Computed values

[PBEsol] an NbOI2-type monolayer of NbOBr2, in a form with no polar shift, on the polar form's lattice (remark: not checked against measurements): energy change on going from the polar form to this one = 19.56 meV per 8-atom cell